Simulation summary

a-InGaZnO4 model prepared by cooling at 3 K/ps, Zn atom (bonded to 4 O at 1.90 to 2.27 Å), pristine, quenched model 7 by LAK on r2SCAN geometries (remark: such values missed their lab check; a learned potential made the glass) => ⁶⁷Zn quadrupole coupling C_Q (eQV_zz/h) 43.2 MHz